Computed values

Q: What does DFT-HSE06 give for the (11-20) surface plane of NiCu2Al (space group R3m) (7.9-Å-thick slab)?
A: The calculated VBM–CBM gap is 0.00 eV.

Q: What does optB88-vdW give for the (010) surface of BaC2 (space group C2/c) (9.4 Å film)?
A: The electron affinity (EA) is 2.25 eV.

Task: estimate the DFT-HSE06 result for CuMn5S8 (space group F-43m).
Answer: electronic density of states near the Fermi level (within about 0.4 eV) 0.299 states/eV per atom, spin polarisation of the electronic states near the Fermi level 98.65 % and largest local magnetic moment (spin contribution) 3.978 μ_B

Q: What does AM05 give for the (101) surface plane of RhPd5 (space group P4/mmm) (8.0-Å-thick slab)?
A: The electronic density of states near the Fermi level (within about 0.2 eV) is 2.245 states/eV per atom.

Q: What does r2SCAN+SOC give for the Cu_i[0] defect in Au2AgCuIn2 (space group P-4m2) (24-atom supercell)?
A: The electronic density of states near the Fermi level (within about 0.4 eV) is 0.344 states/eV per atom.

Task: estimate the rigid-ion Morse (force field) result for SrMg4O5 (space group C2/m).
Answer: average volume per atom 11.3 Å³ per atom

Task: estimate the r2SCAN+D3(BJ) result for the P_O defect (3-fold site) in LiH3O2 (space group C2/m) (site fraction 1/16).
Answer: total magnetic moment per cell 1 μ_B

Task: estimate the SevenNet-l3i5 (machine-learned potential) result for the V_As[0] defect (next to 3 B and 1 Ga) in GaBAs2 (space group P3m1) (36-site supercell, all Δμ = 0 relative to the elemental phases).
Answer: E_form 0.77 eV

Q: What does OFR2 give for TiNbW2N4 (space group Amm2)?
A: The electronic density of states near the Fermi level (within about 0.4 eV) is 0.282 states/eV per atom.

Q: What does SevenNet-l3i5 (machine-learned potential) give for SrBiF5 (space group C2/c)?
A: The average volume per atom is 15.1 Å³ per atom.

Task: estimate the DFT-PBEsol result for the (11-20) surface of Cs5AuAs2 (space group R-3m) (6.1 Å film).
Answer: electron affinity (EA) 1.29 eV

Q: What does DFT-HSE06 give for the H_C defect (site 1 of 2) in Hf4NbC2N3 (space group Cm) (site fraction 1/6)?
A: The electronic density of states near the Fermi level (within about 0.4 eV) is 0.234 states/eV per atom.